{"compound": "the aqueous cleavage of the Ge-O bond of GeF3-OSi(OH)3 (a cluster model of a silicate of Ge) by F⁻", "system": "3 further explicit waters, etchant at 1 mol/L, associative path", "method": "ωB97M-V/C-PCM//B3LYP-D4", "remark": "this method missed its lab check; the change with temperature is unreliable", "log10 of the Eyring rate constant per bond (s⁻¹) at 80 °C and 1 M etchant": 7.4}